Calculations on HfZrBiAs [P-3m1, trigonal] with DFT-r2SCAN yield an ε2 at 0.5 eV excluding the intraband (Drude) term of 57, an ε2 at 0.75 eV excluding the intraband (Drude) term of 42, an ε2 at 1 eV excluding the intraband (Drude) term of 33, an ε2 at 1.25 eV excluding the intraband (Drude) term of 28, an ε2 at 1.5 eV excluding the intraband (Drude) term of 20 and an ε2 at 2 eV excluding the intraband (Drude) term of 16.